Q: What does r2SCAN+rVV10 give for a S dopant on a Sb site in Al1 Ga1 Sb2 (space group P-4m2) (chemically ordered alloy)?
A: The Bader charge of the S atom in charge state +1 is -1.35 e.